Crystal & Symmetry & Case & Functional & Volume [Å³/atom] \\
\hline
InGa$_2$Sb$_3$ & P3m1, no. 156 & - & PET-OMAD-S+D3(BJ) (machine-learned potential) & 29.4 \\
Ti$_3$W$_9$Al$_4$ & C2, no. 5 & under biaxial strain of +0.8% in the (001) plane & PBE & 15.9 \\
ordered Si$_{2.5}$Ge$_{0.5}$Sb$_4$ & Pm, no. 6 & - & PBE & 33.2 \\
Mo$_3$InTe$_3$ & P6$_3$/m, no. 176 & +2% uniaxial strain parallel to [11$\bar{2}$0] & PET-OMAD-S (machine-learned potential) & 24.9 \\